* Hf5SnSe12 (space group F222): PET-OMat-S (machine-learned potential) Debye temperature derived from elastic moduli 194.2 K
* Ti5Mo3 (space group Im-3m): DFT-LDA electronic density of states near the Fermi level (within about 0.2 eV) 1.571 states/eV per atom, shear modulus (VRH average) 34.42 GPa, Young's modulus (Voigt–Reuss–Hill average) 97.05 GPa, C11 235.5 GPa, C12 151.1 GPa, C44 30.04 GPa
* stannite Cu2ZnGeSe4, -2.4% uniaxial strain along [100]: r2SCAN meta-GGA (remark: without LO-TO splitting) highest Γ-point phonon frequency 267 cm^-1
* HfMoN (space group P4/nmm): DFT (PBEsol) ΔEf -1.26 eV/atom
* SrZn5 (space group P6/mmm): r2SCAN meta-GGA electronic density of states near the Fermi level (within about 0.2 eV) 0.352 states/eV per atom
* FeMn2CoAl2 (space group I4/mmm): r2SCAN+rVV10 electronic density of states near the Fermi level (within about 0.4 eV) 0.670 states/eV per atom, spin polarisation near the Fermi level -43.42 %, largest single-site spin moment (m_max) 3.358 μB, enthalpy of mixing ΔH_mix from the P4/mmm end members FeCo3Al2 and FeMn3Al2 66.52 meV/atom
* RbPSe3 (space group Immm): DFT-LDA (remark: doubtful) average electron effective mass 0.73 m0
* SrMgAu2 (space group P4/mmm): r2SCAN meta-GGA electronic density of states near the Fermi level (within about 0.2 eV) 0.439 states/eV per atom, orientationally averaged unscreened plasma frequency 6.420 eV, in-plane Drude plasma frequency 6.542 eV, free-carrier plasma energy in the c direction 6.167 eV, ρ0λ averaged over transport directions 11.29 10⁻¹⁶ Ω m², in-plane ρ0 × λ (⊥ c) 11.36 10⁻¹⁶ Ω m²